Simulation summary

hexagonal cadmium(II) selenide(11-20) surface, 10.8 Å slab / HSE06@PBE / E_vac − E_CBM 4.12 eV [lab value: CdSe (P63mc): electron affinity = 4.95 eV (approximate value)]
InTe (indium(II) telluride) [P63/mmc, No. 194], two-dimensional crystal, 1-layer slab / PBE+D3(BJ) / E_vac − E_CBM 3.84 eV
Cd2PCl(11-20) surface [R3m, No. 160], 8.6 Å slab / LDA / E_vac − E_CBM 4.67 eV
ordered Cd0.5Zn0.5Cl2 [C2/m, No. 12], two-dimensional crystal, 1-layer slab / RPBE+D3 / E_vac − E_CBM 3.49 eV
fluorite-type SrCl2 [Fm-3m], (110) surface, 22.0 Å film / LDA / E_vac − E_CBM 2.00 eV
zinc-blende SiGe [F-43m], (110) surface, 3.9 Å film, hydrogen-capped / PBE0@PBE / E_vac − E_CBM 2.18 eV
GaS (gallium monosulfide) [R-3m, No. 166], two-dimensional crystal, 1-layer slab / PBE+D3(BJ) / E_vac − E_CBM 3.75 eV
Al2NP(11-20) surface [R3m, No. 160], 3.4 Å slab / PBE+D3(BJ) / E_vac − E_CBM 2.95 eV
ZrSn2S6, two-dimensional crystal / HSE03 / E_vac − E_CBM 5.52 eV
Bi3SbTe6 [Pm], sheet, 2 layers / LDA / E_vac − E_CBM 4.67 eV
ordered Zn0.5Hg0.5Te(11-20) surface [R3m, No. 160], 6.8 Å slab / PBE+D3(BJ) / E_vac − E_CBM 4.04 eV
MgTiO3 (magnesium metatitanate), (0001)-oriented slab, ~9 Å thick, outermost Ti replaced by Ge / LAK / E_vac − E_CBM 3.69 eV
zinc-blende gallium(III) phosphide(110) surface, 11.7 Å slab / LDA / E_vac − E_CBM 4.42 eV [lab value: electron affinity = 3.45 eV (single crystal, (110) face, cleaved surface, approximate preliminary value, photoemission)]
ordered In0.8Al0.2P0.6Sb0.4(11-20) surface [R3m, No. 160], 8.6 Å slab / r2SCAN / E_vac − E_CBM 3.89 eV
hexagonal caesium cadmium bromide(10-10) surface, 19.8 Å slab / revTPSS / E_vac − E_CBM 2.52 eV
ordered ZnS0.5Se0.5(11-20) surface [R3m, No. 160], 3.9 Å slab / PBEsol / E_vac − E_CBM 3.30 eV
ordered Ga0.5Al0.5As0.5Sb0.5(11-20) surface [P3m1, No. 156], 6.3 Å slab / PBE / E_vac − E_CBM 4.59 eV
InBP2(11-20) surface [R3m, No. 160], 3.6 Å slab / PBEsol / E_vac − E_CBM 4.26 eV
TiO2(B) [C2/m], (001) surface, 6.3 Å film / PBEsol / E_vac − E_CBM 4.39 eV [lab value: TiO2 (phase not stated): electron affinity = 3.9 eV]
TaNbO5(010) surface [P21/m, No. 11], 3.8 Å slab / PBE / E_vac − E_CBM 3.98 eV
rutile SnO2 [P42/mnm], (100) surface, 4.8 Å film / PBEsol / E_vac − E_CBM 6.19 eV [lab value: SnO2 (P42/mnm): electron affinity = 4.8 eV]
GeBi2Te4 [R-3m, No. 166], two-dimensional crystal, layer count 2 / r2SCAN+rVV10 / E_vac − E_CBM 4.19 eV
tetragonal zinc difluoride(110) surface, 6.7 Å slab / WC / E_vac − E_CBM 4.88 eV
Sb2Te3 (antimony tritelluride), two-dimensional crystal / r2SCAN / E_vac − E_CBM 3.94 eV
In2AlAs2Sb(11-20) surface [P3m1, No. 156], 4.3 Å slab / PBE / E_vac − E_CBM 3.62 eV
ordered MgSn0.5Si0.5N2(100) surface [I-4, No. 82], 4.7 Å slab / PBE / E_vac − E_CBM 3.68 eV
GeSb2Te4 (GST-124) [R3m, No. 160], two-dimensional crystal, 1-layer slab / rev-vdW-DF2 (remark: doubtful) / E_vac − E_CBM 4.37 eV
BPC2(110) surface [P2221, No. 17], 11.4 Å slab / vdW-DF-cx / E_vac − E_CBM 4.70 eV
LuNbO4 (lutetium orthoniobate) [I41/amd, No. 141], (110) facet, 7.6 Å slab / PBE / E_vac − E_CBM 3.63 eV
NaCoOTe(11-20) surface [R3m, No. 160], 9.8 Å slab / PBEsol (remark: doubtful: the cells may differ in a second way, such as a distortion that only some of them made, so their differences needn't come from the stated change) / E_vac − E_CBM 3.97 eV
Ga3AsSb2(110) surface [Cmc21, No. 36], 8.3 Å slab / PBEsol / E_vac − E_CBM 3.81 eV
SnO (stannous oxide) [Pmn21, No. 31], two-dimensional crystal, 1-layer slab / PBEsol+D3 (remark: doubtful: it relaxed to a cell whose proportions differ from the given one's by over 8%) / E_vac − E_CBM 3.07 eV [lab value: SnO (P4/nmm): electron affinity = 3.8 eV (printed film about 4 nm thick, UPS)]